First-principles data

B2 OsTi (Pm$\bar{3}$m), (310) slab | r2SCAN | work function: 3.78 eV
orthorhombic Au$_{2}$CaCd$_{5}$ (Immm), (110) slab | r2SCAN | work function: 3.36 eV
tetragonal Al$_{2}$CoMn (I4/mmm), (101) slab | r2SCAN | work function: 3.84 eV
CrGe (P213), (201) surface | r2SCAN | work function: 4.48 eV
hexagonal Co$_{2}$Ge (P6$_{3}$/mmc), (0001) slab | r2SCAN | work function: 4.35 eV
hexagonal B$_{2}$Fe$_{3}$Sc (P6/mmm), (10$\bar{1}$1) slab | r2SCAN | work function: 4.36 eV
pilsenite (Bi$_{4}$Te$_{3}$) (R$\bar{3}$m), (10$\bar{1}$4) slab | r²SCAN+D4 | work function: 4.34 eV
monoclinic Ag$_{7}$Hg$_{2}$Mg$_{3}$ (C2/m), (101) slab | r2SCAN | work function: 4.29 eV
rhombohedral B$_{6}$Co$_{12}$Nd (R$\bar{3}$m), (11$\bar{2}$3) slab | r2SCAN | work function: 4.60 eV
OsGe (P213), (110) surface | r2SCAN | work function: 5.14 eV
CsCl-type BeCo, (310) slab | r2SCAN | work function: 4.34 eV
hexagonal EuSiZn (P6$_{3}$/mmc), (0001) slab | r2SCAN | work function: 1.98 eV
pyrite-type N$_{2}$Pd (Pa$\bar{3}$), (100) slab | r2SCAN | work function: 4.33 eV
tetragonal NbTi$_{2}$Zn (P4/mmm), (103) slab | r2SCAN | work function: 4.00 eV
orthorhombic MnPTa (Pnma), (112) slab | r2SCAN | work function: 4.22 eV
D022 Pt$_{3}$V (I4/mmm), (111) slab | r2SCAN | work function: 4.98 eV